First-principles data

Crystal  Symmetry  System  Functional  Remark  Result
Cd4 Mg2 Se3 Te3  Cm  Zn_Mg defect (next to 3 Se and 1 Te), 1 in 6  r2SCAN+D3(BJ)  doubtful: it includes the strain energy of another functional's geometry  substitution energy E_sub 1.46 eV
O1 Se1 Sr2  Cmcm  -  SevenNet-l3i5 (machine-learned potential)  -  formation energy per atom -2.31 eV atom⁻¹